ScGe2SbSe2S3 in Cm by optPBE-vdW (remark: doubtful: the cell and its end members may not have kept one structure) => excess enthalpy over a mechanical mixture of Cm ScGe$_{2}$SbSe$_{5}$ and Cm ScGe$_{2}$SbS$_{5}$ 5.247 meV atom⁻¹